Calculated properties

crystal	symmetry	system	method	remark	surface formation energy [J m-2]
MgScZr2	P4mm	(110) surface, 11.1 Å film	HSE	doubtful: it includes the strain energy of another functional's geometry	1.39